Calculated properties

Q: What does DFT-PBEsol give for orthorhombic Pca2_1 HfO2 doped with Sn on 6.25% of the cation sites, with uncompensated vacancies on 1.56% of the O sites (zero stress, single Hf30Sn2O63 SQS, homogeneous polarization switching via the tetragonal phase) (remark: the same calculation in r2SCAN+rVV10 missed its lab check; the tetragonal structure is distorted; real films switch at far lower fields)?
A: The intrinsic switching field from the maximum slope of the energy path, forward is 15.8 MV/cm and the backward-switching intrinsic E_c, from the steepest gradient of the energy–polarization path is 11.8 MV/cm.

Task: estimate the HSE06 on r2SCAN geometries result for a Zn atom (bonded to 5 O; 2.90 Å from the defect) at an O vacancy holding two H (charge +2; as one H on metal and a hydroxyl; the missing O was bonded to 1 In, 1 Ga and 1 Zn; nearest metals In at 2.0 Å, Ga at 2.0 Å, Zn at 2.5 Å, Zn at 2.9 Å and Ga at 2.9 Å) in a-InGaZnO4 cooled at a rate of 3 × 10¹² K/s (remark: such values missed their lab check; a learned potential made the glass).
Answer: zinc-67 quadrupolar coupling C_Q -15.7 MHz

Task: estimate the rev-vdW-DF2 result for the band of the twist of SiH2 bonded to I and O (mixed with the rock of SiH2 bonded to I and O; one mode per cell) at the reacting site after the step O-H* + SiH2I2 → O-SiH2I* + HI on hydroxylated α-cristobalite SiO2(101) (single silanols, 4.9 OH/nm²) (1.6 nm² per periodic cell) (remark: such values missed their lab check in r2SCAN+rVV10; the product may have lower forms).
Answer: harmonic wavenumber 700 cm⁻¹

Q: What does rev-vdW-DF2 give for CH2CH2CHC adsorbed on Ru(0001)?
A: The q_ads (Bader) is -0.74 e, the ΔΦ upon adsorption (1 adsorbate per 1.02 nm²) is -0.52 eV and the highest harmonic vibrational frequency of the adsorbate is 3014 cm⁻¹.

Q: What does RPBE//rev-vdW-DF2 give for CH2C(O)O on the (111) surface of rhodium (remark: the same calculation in rev-vdW-DF2 missed its lab check)?
A: The formation energy relative to CH4(g), H2O(g) and H2(g) is 3.68 eV.

Task: estimate the HSE06 on r2SCAN geometries result for a Ga atom (bonded to 4 O at 1.84 to 1.95 Å) in a-In–Ga–Zn–O with cation ratio In:Ga:Zn = 2:2:1 (quenched, defect-free, sample ID 7) (remark: such values missed their lab check; a learned potential made the glass).
Answer: nuclear quadrupole coupling constant C_Q of ⁷¹Ga 18.6 MHz

Task: estimate the DFT-r2SCAN result for an O atom (bonded to 2 Ga and 1 Zn at 1.84 to 2.03 Å) (the lower in coupling of 2 such) in a-GaZnO (Ga:Zn = 5:1) (quenched, defect-free, sample ID 2) (remark: such values missed their lab check; a learned potential made the glass; the sign means little, as η is near 1).
Answer: C_Q(¹⁷O) -5.32 MHz and quadrupolar asymmetry parameter η_Q 0.97

Q: What does r2SCAN + T-matrix and Boltzmann transport give for Ru on C's site in C (Fd-3m) (neutral, 1e20 defects/cm³, 300 K, relaxation-time approximation) (remark: this method missed its lab check)?
A: The phonon frequency at 50% thermal conductivity accumulation is 13 THz and the phonon mean free path Λ corresponding to a normalized cumulative thermal conductivity of 50% is 150 nm.

Q: What does rev-vdW-DF2 give for the reaction SiClOC(CH3)(CHC(CH3)(O))* → acac* + SiCl* on Ni/Si-terminated NiSi(111) (acac: acetylacetonate) (remark: this method missed its lab check; the barrier may be too low, as DFT didn't follow the whole path)?
A: The E_a from the adsorbed reactant is 0.59 eV.

Task: estimate the transition-state theory on rev-vdW-DF2//r2SCAN+rVV10 (no better than guessing on published processes) result for the initial uptake of MoOCl4 after the inhibitor butanal (100 Pa; a full layer wherever it stays) on pair of bare Mo(110) and, as its reference, amorphous SiO2 with 4.1 OH/nm² (P_prec = 10 Pa) (remark: this method missed its lab check on sticking probabilities; first steps on ideal surfaces, not a film's selectivity; one patch of a glass that a learned potential made; the limits are for a further step that takes 1 s or no time; the slab has a lower form; this approach missed its lab check on selectivity; uptake on Mo(110) is rough).
Answer: lower limit of the common logarithm of the Mo(110)-to-SiO2 uptake-rate ratio at 250 °C -9.7, lower limit of the common logarithm of the Mo(110)-to-SiO2 uptake-rate ratio at 400 °C -7.7, lower limit of the common logarithm of the Mo(110)-to-SiO2 uptake-rate ratio at 550 °C -7.3, upper limit of log10 of the uptake rate on Mo(110) over that on SiO2 at 250 °C 2.3, upper limit of log10 of the uptake rate on Mo(110) over that on SiO2 at 400 °C -6.1 and upper limit of log10 of the uptake rate on Mo(110) over that on SiO2 at 550 °C -4.9

Task: estimate the r2SCAN with HSE06 band edges result for the Ni_La defect in A-type lanthanum oxide (remark: a further charge may be stable; this method missed its lab check).
Answer: lower end of the stable charge-state range -3 e

Q: What does DFT-r2SCAN give for AlN in the flat-layer P6_3/mmc-type hexagonal structure (planarity imposed), 8.33% of cation sites occupied by Lu (film constrained in plane to the (0001) net of the wurtzite phase, equibiaxial strain -1%, alloy modeled by one Al44Lu4N48 SQS) (remark: not checked against measurements)?
A: The energy relative to the wz film is 485.0 meV per formula unit.

Task: estimate the DLPNO-CCSD(T)/CBS//B3LYP-D4 plus ωB97M-V/SMD solvation result for the aqueous reaction H2O + [Si(OH)3(OAl(OH)3)]⁻ → Si(OH)4 + [Al(OH)4]⁻ (undissociated molecules at 1 mol/L in pure water, no explicit solvent) (remark: checked against only a few measurements).
Answer: free-energy change ΔG from reactants to products at 25 °C 24.9 kJ/mol

Q: What does LAK ΔSCF on r2SCAN geometries give for an O atom (of a hydroxyl; neighbours Zn at 2.03 Å (which has 4 O), In at 2.25 Å (6 O), In at 2.33 Å (6 O); H at 0.971 Å; 0.97 Å from the defect) at interstitial H (charge +1; as a hydroxyl; nearest metals Zn at 2.4 Å, Zn at 2.6 Å, In at 2.7 Å, In at 2.9 Å and Zn at 3.0 Å) in amorphous In-Ga-Zn oxide (In:Ga:Zn = 5:1:6) (remark: a learned potential made the glass; without the cell's charged background, about 0.2 eV higher per unit of positive charge)?
A: The O 1s chemical shift in binding energy, referenced to the average of all O sites in the defect-free film is 2.16 eV.

Q: What does PBEsol + Boltzmann transport give for Ti-terminated L10 TiAl(110) with a flat, clean surface (primitive 2D unit cell of the surface) (remark: the same calculation in r2SCAN missed its lab check on pure metals; a lower electronic state was found but not used)?
A: The diffusivity of surface scattering, 1 - p (0 if perfectly specular) is 0.093, the resistivity size-effect coefficient per surface, Δρ × t, thick-film limit, average over current directions is 1.50 μΩ cm nm, the one surface's contribution to (ρ − ρ_0)d in a thick film with current along [1-10] is 1.91 μΩ cm nm, the one surface's contribution to (ρ − ρ_0)d in a thick film with current along [001] is 1.09 μΩ cm nm, the non-specularity 1 − p of electron scattering, unrelaxed geometry (0 if specular) is 0.102 and the slope of film resistivity versus inverse thickness per surface, thick-film limit, if surface scattering were fully diffuse is 16.17 μΩ cm nm.

Task: estimate the optB88-vdW//r2SCAN+rVV10 result for tetrakis(dimethylamido)hafnium adsorbed on O-covered TiN(111) (1 ML O in the sites the next N layer would occupy), 1/3 of the O carrying H (in-plane cell area 0.93 nm²) (remark: not checked against measurements; a lower, reacted state exists).
Answer: molecular adsorption energy, E(surface + molecule) − E(surface) − E(molecule) -0.79 eV

Q: What does a mean-field microkinetic model on optB88-vdW//rev-vdW-DF2 (worse than guessing on published processes) give for thermal ALD of TaN on N-terminated ε-TaN(10-11) from TaF5, then H2, then NH3 (doses: 10 Pa for 2 s then 100 Pa for 10 s then 100 Pa for 10 s, with 5 s purges) (remark: this model missed its lab check; the model lacks some of a nitride's states, so a lack of growth may be false; no growth of TaN; that may be false, as this functional puts deposition too far uphill)?
A: The net N gain per ALD cycle at a substrate temperature of 100 °C is 0.00 atoms/nm², the net Ta gain per ALD cycle at a substrate temperature of 100 °C is 0.00 atoms/nm², the net N gain per ALD cycle at a substrate temperature of 200 °C is 0.00 atoms/nm², the net Ta gain per ALD cycle at a substrate temperature of 200 °C is 0.00 atoms/nm², the net N gain per ALD cycle at a substrate temperature of 300 °C is 0.13 atoms/nm² and the net Ta gain per ALD cycle at a substrate temperature of 300 °C is 0.076 atoms/nm².

Task: estimate the LAK on r2SCAN geometries result for a Ga atom (neighbours O at 1.80, 1.81 and 1.84 Å; nearest metal Zn at 3.02 Å; 2.02 Å from the defect) at an O vacancy (charge +1; the missing O was bonded to 1 In, 1 Ga and 2 Zn; nearest metals Ga at 2.0 Å, Zn at 2.1 Å, Zn at 2.3 Å, In at 2.6 Å and Ga at 3.3 Å) in amorphous In-Ga-Zn oxide (In:Ga:Zn = 3:1:2) (remark: not checked against measurements; a learned potential made the glass; the isotropic part lacks core polarization; this form is never the stable one in HSE06).
Answer: isotropic average Tr(A)/3 of the ⁶⁹Ga hyperfine tensor 532 MHz, principal hyperfine parameter A_ii(⁶⁹Ga), smallest by absolute value 494 MHz, ⁶⁹Ga HFC tensor principal value of intermediate magnitude 494 MHz and largest-magnitude ⁶⁹Ga A-tensor principal component 608 MHz

Task: estimate the r2SCAN + Landauer transport result for the asymmetric 48.2° grain boundary (5 -7 1)/(-1 -1 1) (Σ15) in fcc Al (remark: this method missed its lab check).
Answer: ASR (area-specific resistance) 0.354 fΩ m², average electron reflection coefficient, incident from the (5 -7 1) grain 32.4 %, average electron reflection coefficient, incident from the (-1 -1 1) grain 33.4 % and area-normalized Landauer conductance 0.9284 ×10¹⁵ S/m²

Task: estimate the DFT-r2SCAN result for an O atom (bonded to 2 In and 2 Ga; 2.88 Å from the defect) at an O vacancy holding one H (charge -1; as H on metal; the missing O was bonded to 4 In; nearest metals In at 2.1 Å, In at 2.3 Å, In at 2.3 Å, In at 2.6 Å and Ga at 3.1 Å) in a-InGaO (In:Ga = 1:1) (remark: not checked against measurements; a learned potential made the glass; it may ionize in a larger cell; metals trap two of the electrons, and in HSE06 such forms are almost never as stable as charge +1; without the cell's charged background, about 0.2 eV higher per unit of positive charge; with the core hole its sign may differ).
Answer: initial-state contribution to the O 1s binding energy shift from the average over O atoms in the defect-free film 0.26 eV and initial-state contribution to the O 1s binding energy shift, referenced to the same atom with no defect present 0.34 eV

Task: estimate the rev-vdW-DF2 result for CHNH2* → CHNH* + H* on Ir(111).
Answer: r(N···H) of the scissile bond in the transition structure 1.46 Å, magnitude of the imaginary vibrational wavenumber at the saddle point, slab kept rigid 1430 cm⁻¹, total net Bader charge of the adsorbed species in the TS geometry -0.17 e and zero-point energy correction to the forward activation energy -0.24 eV

Task: estimate the DFT-r2SCAN result for an In atom (bonded to 5 O; 3.31 Å from the defect) at interstitial H (charge +1; as a hydroxyl; nearest metals Zn at 2.5 Å, Zn at 2.5 Å, In at 2.7 Å, In at 2.9 Å and Zn at 3.1 Å) in a-InZnO (In:Zn = 1:2) (remark: not checked against measurements; a learned potential made the glass; includes a lasting rearrangement of the glass; without the cell's charged background, about 0.2 eV higher per unit of positive charge; with the core hole its sign may differ).
Answer: initial-state contribution to the In 1s binding energy shift from the average over In atoms in the defect-free film 0.13 eV and initial-state contribution to the In 1s binding energy shift, referenced to the same atom with no defect present 0.18 eV

Task: estimate the RPBE on r2SCAN geometries result for Ag migration by the interstitial mechanism in Zr (P63/mmc) (remark: the same calculation in r2SCAN missed its lab check).
Answer: maximum saddle-point energy along the path, referenced to the guest atom on a substitutional site 2.52 eV

Task: estimate the DFT-r2SCAN result for the In_Cu defect in copper (remark: the same calculation in PBEsol missed its lab check).
Answer: one third of the trace of the isotropic elastic dipole tensor, Tr(P)/3 (positive if the defect expands the lattice) 10.0 eV